r2SCAN on r2SCAN+rVV10 geometries run on (101)-oriented α-cristobalite SiO2 with a single-silanol surface concentration of 4.9 × 10¹⁴ cm⁻², C atom (in C5CrO5; bonded to O and Cr; C-O 1.15 Å, C-Cr 1.83 Å) of the adsorbed product of the step Cr(CO)6 → Cr(CO)5* + CO, 0.61 nm⁻² coverage (remark: the product may have lower forms; less sure, as electrons probably drifted into a level that the hole pulls down) finished: QTAIM charge of C in the presence of the core hole, including the hole's charge = 0.30 e, adsorbate Bader electron gain in the core-hole state (overstates charge transfer) = 0.09
r²SCAN run on 4H-SiC [P6_3mc, No. 186], pair made of an interstitial H atom and Be replacing Si (H_i–Be_Si), polytype 4H, defect charge -1, Si position with 4-fold C coordination at 1.89-1.90 Å finished: q_Bader(C) for one atom 1.9 Å from the defect center = -2.00 e, C Bader charge (mean of 3 atoms, 2.0 Å from defect centre) = -2.77 e, Si Bader charge (mean of 3 atoms, 2.9 Å from defect centre) = 2.75 e, q_Bader(Si) for one atom 3.0 Å from the defect center = 2.73 e, Si Bader charge (mean of 3 atoms, 3.1 Å from defect centre) = 2.72 e, Si Bader charge (mean of 3 atoms, 3.3 Å from defect centre) = 2.74 e
r2SCAN on r2SCAN+rVV10 geometries run on uncovered (110) face of molybdenum, C atom (in C14H20HfO; bonded to 3 C, and to Mo of the surface) of reacted Hf(MeCp)2Me(OMe) (rearranged), 0.65 nm⁻² coverage (remark: other products may be lower) finished: ground-state Bader charge of C = -0.19 e, QTAIM charge of C in the presence of the core hole, including the hole's charge = -1.19 e, adsorbate Bader electron gain in the core-hole state (overstates charge transfer) = 0.90
r2SCAN on r2SCAN+rVV10 geometries run on bare Cu(111), C atom (bonded to 2 H and 2 C) of intact adsorbed (3-aminopropyl)triethoxysilane, coverage 0.67 per nm² finished: ground-state Bader charge of C = 0.03 e, QTAIM charge of C in the presence of the core hole, including the hole's charge = -1.06 e, adsorbate Bader electron gain in the core-hole state (overstates charge transfer) = 0.34
r2SCAN on r2SCAN+rVV10 geometries run on hydroxylated alpha-phase Al2O3 (0001) with 15.3 × 10¹⁴ bridging OH groups per cm², C atom (in a molecule with no bond to the surface; bonded to 2 O and C) of intact adsorbed EtCOOH, 0.73 nm⁻² coverage finished: ground-state Bader charge of C = 1.64 e